formula & symmetry & theory & formation energy per atom [eV per atom] \\
\hline
hexagonal NaGeAs & #186 & AM05 & -0.3 \\
hexagonal Ge3C & #187 & PET-MAD-S 1.6 (machine-learned potential) & 0.6 \\